First-principles data

[LDA] cobalt diselenide (CoSe2) (C2/m): density of states within about 0.2 eV of the Fermi level = 0.369 states/eV per atom
[r²SCAN+rVV10] TaSnSSe3 (Pm): density of states within about 0.2 eV of the Fermi level = 0.394 states/eV per atom
[PBEsol] AgMgZn2 (I-4m2): density of states within about 0.2 eV of the Fermi level = 0.246 states/eV per atom, mean Fermi velocity = 10.75 10⁵ m/s, shear modulus (Hill average) = 19.65 GPa, Young's modulus (Hill average) = 54.46 GPa, elastic constant C11 = 99.03 GPa, elastic constant C12 = 64.98 GPa
[HSE06] CSnY2(10-10) surface (P63/mmc), 12.4-Å-thick slab (remark: doubtful): density of states within about 0.2 eV of the Fermi level = 0.278 states/eV per atom